{"formula": "a free-standing (111) film of 5 cation layers cut from cubic P-43m ZrO2", "case": "at +3% biaxial strain, bare, held to its symmetry", "xc": "r2SCAN+rVV10", "remark": "not checked against measurements; keeps its phase only while its symmetry is held; the k-mesh can miss a band edge", "ionisation energy EI on the P+ side [eV]": 6.66, "ionization energy (IE) at the face with negative polarization charge [eV]": 6.57, "Eea (positively polarised face) [eV]": 2.79, "electron affinity χ of the negatively poled surface [eV]": 2.71, "calculated Eg (counting any surface states) [eV]": 3.86}
{"formula": "unsupported (101) nanosheet comprising 8 cationic layers of orthorhombic Pca21-HfO₂", "case": "polar axis [001], coverage of 4 H₂O per 36 Å² on each face, with 1 H⁺ per 36 Å² shifted from the positive face to the negative face", "xc": "r2SCAN+rVV10", "remark": "not checked against measurements; some molecules are loosely bound and turn easily; sensitive to the arrangement of H; the k-mesh can miss a band edge", "ionisation energy EI on the P+ side [eV]": 6.55, "ionization energy (IE) at the face with negative polarization charge [eV]": 4.95, "Eea (positively polarised face) [eV]": 2.22, "electron affinity χ of the negatively poled surface [eV]": 0.62, "calculated Eg (counting any surface states) [eV]": 4.33}
{"formula": "unsupported 8-cation-layer Hf₀.₅Zr₀.₅O₂ (110) slab cleaved from the tetragonal P42/nmc phase", "case": "indices based on a 3.6 × 3.6 × 5.2 Å unit cell, alternating Hf/Zr layers, 2 substitution(s) of 2 F for one O per 26 Å² on each side", "xc": "one-shot HSE06 on r2SCAN+rVV10 orbitals and geometries", "remark": "this method missed its lab check; it may have no barrier to the lower form; only metastable; the k-mesh can miss a band edge", "IE from the bulk valence band edge (higher-E_vac face) [eV]": 8.98, "ionization energy from the bulk VBM at the surface with the lower vacuum level [eV]": 8.90}